Calculated properties

Rh7Tm4Ge6 in Im-3m
functional: r2SCAN meta-GGA
volume: 17 Å³ per atom

Li2Sn2S3 in C2/c, (11-1) surface
functional: r2SCAN+rVV10
ionization potential: 4.4 eV

MoTa4C4 in I4/m, compare: mixture
functional: RPBE
volume in RPBE: 12.17 Å³ per atom
formation energy in RPBE: -0.519 eV per atom

Hf2MoIn in Fm-3m
functional: r2SCAN meta-GGA
density: 11.97 g/cm³
energy above competing phases: 120 meV/atom
cohesive energy: 5.34 eV/atom
states at Fermi level: 0.52 per eV per atom